DFT results

MACE-MPA-0 (machine-learned potential) gives PdCuSn8 (space group C222) (+1.2% uniaxial strain along [100]) an E_strain of 0.492 meV/atom and an applied uniaxial stress (σ > 0 for tension) of 0.529 GPa.
PET-MAD-S 1.6 (machine-learned potential) predicts that rhombohedral GeI3Rb ((10-10) in-plane biaxial strain of +3%) has an E_strain of 3.705 meV/atom and an average in-plane stress (tensile positive) of 0.428 GPa.
PBE gives a sheet of GeBi2S2Te2 (+0.8% uniaxial strain in its plane, at right angles to a shortest lattice vector) an E_strain of 0.239 meV/atom and a uniaxial stress (tension positive) of 0.499 N/m.
PET-OMAD-S (machine-learned potential) gives Cd4S3Se3Zn2 (space group P3m1) ((0001) in-plane biaxial strain of -0.75%) an E_strain of 0.803 meV/atom and an average in-plane stress (tensile positive) of -0.711 GPa.
SevenNet-l3i5 (machine-learned potential) predicts that In3O6Ti (space group R3) (uniaxial strain ∥ [11-20]: +3.6%) has an E_strain of 7.114 meV/atom and an applied uniaxial stress (σ > 0 for tension) of 5.065 GPa.
LDA predicts that Al6AsP5 (space group P3m1) ((0001) in-plane biaxial strain of +2%) has an E_strain of 9.406 meV/atom and an average in-plane stress (tensile positive) of 3.600 GPa.
PET-MAD-S 1.6 (machine-learned potential) predicts that CoNiSi4 (space group R-3m) (uniaxial strain ∥ [0001]: -2.4%) has an E_strain of 6.338 meV/atom and an applied uniaxial stress (σ > 0 for tension) of -6.762 GPa.
PBEsol predicts that ordered Ba0.5Sr0.5TiO3 (space group R3m) ((0001) in-plane biaxial strain of +0.75%) has an E_strain of 1.342 meV/atom and an average in-plane stress (tensile positive) of 2.556 GPa.
r²SCAN+D3(BJ) gives AuO2F6 (space group P-1) (+4.5% biaxial strain in the (001) plane) an E_strain of 2.460 meV/atom and an average in-plane stress (tensile positive) of 0.383 GPa.
PET-OMat-S (machine-learned potential) predicts that ordered Al0.25In0.75P (space group P-43m) (uniaxial strain ∥ [110]: +2%) has an E_strain of 2.704 meV/atom and an applied uniaxial stress (σ > 0 for tension) of 1.756 GPa.
r2SCAN gives Li7Mg (space group P-6m2) ((0001) in-plane biaxial strain of +1.6%) (remark: doubtful: the k-mesh, or the interpolation on it, may be too coarse) an E_strain of 1.321 meV/atom and an average in-plane stress (tensile positive) of 0.510 GPa.
PBEsol predicts that high cristobalite (O2Si) (+2.4% strain along [111], no Poisson relaxation) has an E_strain of 7.626 meV/atom and an applied uniaxial stress (σ > 0 for tension) of 5.985 GPa.